{"compound": "LiPd3H4 (001)", "space_group": "Pbam", "method": "DFT-r2SCAN", "WF [eV]": 4.28}
{"compound": "α-diplatinum silicide (101)", "method": "DFT-r2SCAN", "WF [eV]": 4.96, "expt.": "Pt2Si (I4/mmm): work function = 5.6 eV (approximate mid-value of reported values)"}
{"compound": "TiV2B4 (010)", "space_group": "Immm", "method": "DFT-r2SCAN", "WF [eV]": 3.83}
{"compound": "MgHfGa2 (111)", "space_group": "P4/mmm", "method": "DFT-PBEsol", "WF [eV]": 4.25}
{"compound": "Lu2Sc2SiBiTe2 (01-18)", "space_group": "R-3m", "method": "DFT-r2SCAN", "WF [eV]": 3.48}
{"compound": "YNiSi2 (100)", "space_group": "Cmcm", "system": "without spin polarization", "method": "DFT-r2SCAN", "WF [eV]": 4.20}
{"compound": "MoReSi2 (110)", "space_group": "P4mm", "method": "DFT-r2SCAN", "WF [eV]": 4.55}
{"compound": "Mg2Zn3Ga (10-12)", "space_group": "P63/mmc", "method": "DFT-r2SCAN", "WF [eV]": 3.90}
{"compound": "LiNi2Be (110)", "space_group": "Fm-3m", "system": "without spin polarization", "method": "DFT-PBEsol", "WF [eV]": 3.73}
{"compound": "NiHg (211)", "space_group": "Pm-3m", "system": "without spin polarization", "method": "DFT-r2SCAN", "WF [eV]": 4.59}
{"compound": "C14 SrMg2", "space_group": "P63/mmc", "system": "(10-10) surface", "method": "DFT-r2SCAN", "WF [eV]": 2.77}
{"compound": "Ga8Ge (131)", "space_group": "Fmmm", "method": "DFT-r2SCAN", "WF [eV]": 4.29}
{"compound": "Nb3W", "space_group": "Cmme", "system": "(110) surface", "method": "DFT-r2SCAN", "WF [eV]": 3.93}
{"compound": "FeSi-type PtGa (100)", "method": "DFT-r2SCAN", "WF [eV]": 4.62}
{"compound": "Sc2Tc2C3 (31-1)", "space_group": "C2/m", "method": "DFT-r2SCAN", "WF [eV]": 3.83}
{"compound": "NaPd3HgPb4 (0001)", "space_group": "P6/mmm", "method": "DFT-r2SCAN", "WF [eV]": 3.41}